First-principles data

When tetragonal InMg4Pt3 [P4/mmm] is calculated with PET-OMat-S (machine-learned potential), the Voigt–Reuss–Hill shear modulus is 41.09 GPa, the polycrystalline Young's modulus (Hill) is 107.9 GPa, the c11 is 144.3 GPa, the c12 is 69.25 GPa, the c13 is 81.11 GPa and the c33 is 114.4 GPa.
When rhombohedral C2TaV2 [R-3m] is calculated with PET-MAD-S 1.6 (machine-learned potential), the Voigt–Reuss–Hill shear modulus is 165.8 GPa, the polycrystalline Young's modulus (Hill) is 401.6 GPa, the c11 is 501.2 GPa, the c12 is 97.41 GPa, the c13 is 111.8 GPa and the c33 is 444.2 GPa.
When rhombohedral BrH2La [R-3m] is calculated with r2SCAN+D3(BJ), the Voigt–Reuss–Hill shear modulus is 21.07 GPa, the polycrystalline Young's modulus (Hill) is 52.37 GPa, the c11 is 110.3 GPa, the c12 is 29.83 GPa and the c13 is 9.27 GPa.
We ran PET-OMat-S (machine-learned potential) on rhombohedral ordered Sc2AgIn0.5Al0.5 [R-3m] and found that its Voigt–Reuss–Hill shear modulus is 31.65 GPa, its polycrystalline Young's modulus (Hill) is 83.20 GPa, its c11 is 134.8 GPa, its c12 is 51.58 GPa, its c13 is 38.44 GPa and its c33 is 146.0 GPa.